Computed values

Formula, Space group, Case, Functional, Remark, Result
Au2ScAl, Fm-3m, -, PBEsol + Boltzmann transport with electron-phonon scattering, the same calculation in r2SCAN missed its lab check; the phonons aren't converged, "phonon-limited electrical resistivity at 295 K 39.2 μΩ cm; carrier mean free path of the electrons at 295 K, as the ρλ product over the electron-phonon resistivity 2.59 nm"
NiAs-type RhTe, -, -, r2SCAN with spin–orbit coupling + Boltzmann transport, the same calculation in r2SCAN missed its lab check, "ρ_a(295 K), phonon-limited 29.4 μΩ cm; electrical resistivity due to phonon scattering at 295 K, current along c 24.9 μΩ cm; directionally averaged electron-phonon resistivity at 295 K 27.8 μΩ cm"
Au2Be, "I4/mmm, tetragonal", -, r2SCAN + Boltzmann transport with electron-phonon scattering, this method missed its lab check, "ρ_a(295 K), phonon-limited 8.22 μΩ cm; electrical resistivity due to phonon scattering at 295 K, current along c 8.16 μΩ cm; phonon-limited resistivity 3/Tr(σ) at 295 K 8.20 μΩ cm; carrier mean free path of the electrons at 295 K, as the ρλ product over the electron-phonon resistivity 10.6 nm"
Pt7Cu, "Fm-3m, cubic", -, RPBE + Boltzmann transport, the same calculation in r2SCAN missed its lab check, phonon-limited electrical resistivity at 295 K 10.2 μΩ cm; phonon-limited electrical resistivity at 373 K 12.9 μΩ cm; phonon-limited electrical resistivity at 673 K 22.3 μΩ cm
D022 Al3Hf, "I4/mmm, tetragonal", D0_22 structure, r2SCAN with spin–orbit coupling + Boltzmann transport, the same calculation in r2SCAN missed its lab check, "ρ_a(295 K), phonon-limited 9.21 μΩ cm; electrical resistivity due to phonon scattering at 295 K, current along c 10.0 μΩ cm; directionally averaged electron-phonon resistivity at 295 K 9.46 μΩ cm"
Li2MgIn, "Fm-3m, cubic", -, RPBE + Boltzmann transport, the same calculation in r2SCAN missed its lab check, phonon-limited electrical resistivity at 295 K 10.1 μΩ cm; phonon-limited electrical resistivity at 373 K 13.1 μΩ cm; phonon-limited electrical resistivity at 673 K 24.3 μΩ cm
CaAg, "Cmcm, orthorhombic", b > c > a, r2SCAN + Boltzmann transport with electron-phonon scattering, this method missed its lab check, "ρ_a(295 K), phonon-limited 15.1 μΩ cm; electrical resistivity due to phonon scattering at 295 K, current along b 13.5 μΩ cm; electrical resistivity due to phonon scattering at 295 K, current along c 7.49 μΩ cm; phonon-limited resistivity 3/Tr(σ) at 295 K 11.0 μΩ cm; carrier mean free path of the electrons at 295 K, as the ρλ product over the electron-phonon resistivity 12.2 nm"
D022 Al3V, "I4/mmm, tetragonal", D0_22 structure, r2SCAN + Boltzmann transport, this method missed its lab check, "ρ_a(295 K), phonon-limited 37.6 μΩ cm; electrical resistivity due to phonon scattering at 295 K, current along c 26.5 μΩ cm; directionally averaged electron-phonon resistivity at 295 K 33.0 μΩ cm"
ScCu2, "I4/mmm, tetragonal", -, r2SCAN + Boltzmann transport, this method missed its lab check, "ρ_a(295 K), phonon-limited 11.9 μΩ cm; electrical resistivity due to phonon scattering at 295 K, current along c 14.4 μΩ cm; directionally averaged electron-phonon resistivity at 295 K 12.6 μΩ cm"
half-Heusler MgCuSn, -, -, r2SCAN + Boltzmann transport with electron-phonon scattering, this method missed its lab check, "phonon-limited electrical resistivity at 295 K 5.77 μΩ cm; carrier mean free path of the electrons at 295 K, as the ρλ product over the electron-phonon resistivity 18.5 nm"
CuS2, "Pnnm, orthorhombic", -, r2SCAN + Boltzmann transport, this method missed its lab check, "ρ_a(295 K), phonon-limited 17.1 μΩ cm; electrical resistivity due to phonon scattering at 295 K, current along b 25.8 μΩ cm; electrical resistivity due to phonon scattering at 295 K, current along c 24.4 μΩ cm; directionally averaged electron-phonon resistivity at 295 K 21.7 μΩ cm"
CrB-type YGe, Cmcm, axes c < a < b, RPBE + Boltzmann transport with electron-phonon scattering, the same calculation in r2SCAN missed its lab check, "ρ_a(295 K), phonon-limited 93.7 μΩ cm; electrical resistivity due to phonon scattering at 295 K, current along b 43.9 μΩ cm; electrical resistivity due to phonon scattering at 295 K, current along c 14.7 μΩ cm; phonon-limited resistivity 3/Tr(σ) at 295 K 29.6 μΩ cm; carrier mean free path of the electrons at 295 K, as the ρλ product over the electron-phonon resistivity 6.82 nm"
rock-salt HfN, Fm-3m, -, r2SCAN with spin–orbit coupling + Boltzmann transport, the same calculation in r2SCAN missed its lab check, phonon-limited electrical resistivity at 295 K 16.1 μΩ cm; phonon-limited electrical resistivity at 373 K 21.2 μΩ cm; phonon-limited electrical resistivity at 673 K 40.2 μΩ cm
Li2PdAl, "F-43m, cubic", -, r2SCAN + Boltzmann transport, this method missed its lab check, phonon-limited electrical resistivity at 295 K 7.47 μΩ cm; phonon-limited electrical resistivity at 373 K 9.76 μΩ cm; phonon-limited electrical resistivity at 673 K 18.3 μΩ cm
ZrIr, "Cmcm, orthorhombic", b > c > a, r2SCAN + Boltzmann transport with electron-phonon scattering, this method missed its lab check, "ρ_a(295 K), phonon-limited 7.33 μΩ cm; electrical resistivity due to phonon scattering at 295 K, current along b 42.4 μΩ cm; electrical resistivity due to phonon scattering at 295 K, current along c 14.5 μΩ cm; phonon-limited resistivity 3/Tr(σ) at 295 K 13.1 μΩ cm; carrier mean free path of the electrons at 295 K, as the ρλ product over the electron-phonon resistivity 12.9 nm"
NiAs-type LaI, -, -, PBEsol + Boltzmann transport with electron-phonon scattering, "the same calculation in r2SCAN missed its lab check; the structure isn't fully relaxed; without dispersion, so weakly bound layers or chains may lie too far apart", "ρ_a(295 K), phonon-limited 20.1 μΩ cm; electrical resistivity due to phonon scattering at 295 K, current along c 59.9 μΩ cm; phonon-limited resistivity 3/Tr(σ) at 295 K 25.8 μΩ cm; carrier mean free path of the electrons at 295 K, as the ρλ product over the electron-phonon resistivity 9.50 nm"
LuNi2Si2, I4/mmm, -, r2SCAN + Boltzmann transport, this method missed its lab check, "ρ_a(295 K), phonon-limited 20.6 μΩ cm; electrical resistivity due to phonon scattering at 295 K, current along c 11.4 μΩ cm; directionally averaged electron-phonon resistivity at 295 K 16.2 μΩ cm"
Li2RhAl, "F-43m, cubic", -, PBEsol + Boltzmann transport with electron-phonon scattering, the same calculation in r2SCAN missed its lab check, "phonon-limited electrical resistivity at 295 K 7.04 μΩ cm; carrier mean free path of the electrons at 295 K, as the ρλ product over the electron-phonon resistivity 13.5 nm"
BaPdAs, P-6m2, -, r2SCAN + Boltzmann transport with electron-phonon scattering, "this method missed its lab check; without dispersion, so weakly bound layers or chains may lie too far apart", "ρ_a(295 K), phonon-limited 21.0 μΩ cm; electrical resistivity due to phonon scattering at 295 K, current along c 400 μΩ cm; phonon-limited resistivity 3/Tr(σ) at 295 K 30.7 μΩ cm; carrier mean free path of the electrons at 295 K, as the ρλ product over the electron-phonon resistivity 5.01 nm"
rock-salt YSb, "Fm-3m, cubic", -, RPBE + Boltzmann transport with electron-phonon scattering, "the same calculation in r2SCAN missed its lab check; without dispersion, so weakly bound layers or chains may lie too far apart", "phonon-limited electrical resistivity at 295 K 23.8 μΩ cm; carrier mean free path of the electrons at 295 K, as the ρλ product over the electron-phonon resistivity 26.6 nm"
B2 RuSi, -, -, RPBE + Boltzmann transport with electron-phonon scattering, the same calculation in r2SCAN missed its lab check, "phonon-limited electrical resistivity at 295 K 4.79 μΩ cm; carrier mean free path of the electrons at 295 K, as the ρλ product over the electron-phonon resistivity 35.3 nm"
B2 HfRu, -, -, RPBE + Boltzmann transport with electron-phonon scattering, the same calculation in r2SCAN missed its lab check, "phonon-limited electrical resistivity at 295 K 6.21 μΩ cm; carrier mean free path of the electrons at 295 K, as the ρλ product over the electron-phonon resistivity 39.2 nm"
L10 PtZn, -, -, r2SCAN + Boltzmann transport, this method missed its lab check, "ρ_a(295 K), phonon-limited 3.60 μΩ cm; electrical resistivity due to phonon scattering at 295 K, current along c 2.43 μΩ cm; directionally averaged electron-phonon resistivity at 295 K 3.10 μΩ cm"
rock-salt SnAs, Fm-3m, -, RPBE + Boltzmann transport with electron-phonon scattering, the same calculation in r2SCAN missed its lab check; the phonons aren't converged, "phonon-limited electrical resistivity at 295 K 11.5 μΩ cm; carrier mean free path of the electrons at 295 K, as the ρλ product over the electron-phonon resistivity 8.57 nm"